First-principles data

Task: estimate the DFT-PBEsol result for AgNi2La2 in P4/mbm, #127.
Answer: incompressibility 73 GPa